Computed values

We ran mBEEF on a neutral Ga-on-In antisite in indium gallium aluminum antimonide (In2Ga2Al3Sb7) (space group Imm2) (relative to the pure elements, supercell of 28 atoms) (remark: doubtful: it includes the strain energy of another functional's geometry) and found that its defect formation enthalpy ΔH_f is 0.01 eV.

We ran DFT (r2SCAN) on the (110) surface of ScZrRuGa (space group P4mm) (11.5 Å film) and found that its mean nearest-neighbour distance is 2.762 Å, its vertical distance between the film's topmost and bottommost nuclei is 9.612 Å and its min. internuclear distance is 2.586 Å.

When a nanosheet of manganese telluride (MnTe2) (space group P-3m1) (3-layer-thick film) is calculated with r²SCAN+rVV10, the vacuum work function is 5.02 eV.

When Bi replacing Zr in zirconium sulfide (ZrS3) (space group P21/m) (1/8 substitution) is calculated with r²SCAN+D3(BJ) (remark: doubtful: it includes the strain energy of another functional's geometry), the ΔE_sub is 5.85 eV.

We ran DFT (r2SCAN) on Sn2Ge8Se5STe4 (space group Amm2) and found that its calculated E_g is 0.36 eV.

When a nanosheet of Sb2SeTe2 (space group P2/m) (2-layer-thick film) is calculated with rVV10, the valence band maximum below the vacuum level is 5.15 eV.

We ran r²SCAN+D3(BJ)-ATM on a neutral Cu-on-Sn antisite in copper tin gallium oxide (CuSn2GaO4) (space group C2/m) (relative to the pure elements, supercell of 32 atoms) and found that its defect formation enthalpy ΔH_f is 1.84 eV.

We ran DFT (PBEsol) on the (110) face of cobalt silicide (Co8Si) (space group I4/mmm) (thickness t = 20.8 Å) and found that its DOS within ~0.2 eV of E_F is 1.141 states/eV per atom, its electron spin polarization in an energy window around E_F is -58.50 % and its largest single-site spin moment (m_max) is 1.660 μB.

We ran DFT (r2SCAN) on a neutral Sc-on-Sb antisite in strontium scandium antimonide (SrScSb) (space group P4/nmm) (supercell of 24 atoms) and found that its mean radial displacement of the defect's first coordination shell (positive outward) is 0.057 Å and its largest displacement magnitude among host-lattice atoms is 0.114 Å.

We ran HISS on the (11-20) surface of In3AlAs4 (space group P3m1) (8.4 Å film) (remark: doubtful: it includes the strain energy of another functional's geometry) and found that its E_surf is 0.56 J/m^2.

When a (010)-oriented film of magnesium platinum silver oxide (Mg2PtAg3O6) (approximately 14 Å in thickness, {11-20}-oriented in the parent hexagonal frame, strontium in place of the outermost magnesium) is calculated with DFT (PBEsol), the vacuum work function is 3.07 eV.

When titanium vanadium niobium oxide (TiV2NbO8) (space group Pm) is calculated with DFT (PBEsol), the DOS within ~0.4 eV of E_F is 0.381 states/eV per atom, the electron spin polarization in an energy window around E_F is 78.93 % and the largest single-site spin moment (m_max) is 1.246 μB.